Computed values

Calculations on CH2OH adsorbed on the Mo (111) facet with RPBE//rev-vdW-DF2 (remark: the same calculation in rev-vdW-DF2 missed its lab check) yield a ΔEf (vs. CH4(g), H2O(g), H2(g)) of 1.30 eV.

With DD-PBE0, we obtain for interstitial Cl in amorphous In-Ga-Zn-O with an In:Ga:Zn atomic ratio of 4:1:1 (at a site where it rests at charge -1 as a chloride ion, with Cl bonded to Zn at 2.43 Å, In at 2.49 Å, In at 2.70 Å, In at 2.97 Å, Fermi level at the conduction band minimum, against ½Cl2) (remark: a learned potential made the glass; not checked against measurements; one site in one model) an E_form, charge state -1 of -0.31 eV.